At the PBE level, hexagonal YCu5 (space group P6/mmm) (fixed YZn5 cell) shows an electronic density of states near the Fermi level (within about 0.2 eV) of 0.583 states/eV per atom.